Simulation summary

RhNiSr$_{2}$Ge$_{2}$ [Ibam]
functional: r²SCAN+rVV10
E$_{form}$: -0.61 eV atom⁻¹

Y$_{2}$SrS$_{4}$ [Cmcm], N$_{\mathrm{S}}$ defect, on the 8f position with (x, y, z) = (0, 0.27, 0.61)
functional: r²SCAN+rVV10 with HSE06 band edges
remark: further charges may be stable
number of unpaired electrons in the +3 charge state: 0.00
number of unpaired electrons in the 0 charge state: 1
number of unpaired electrons in the -1 charge state: 0.00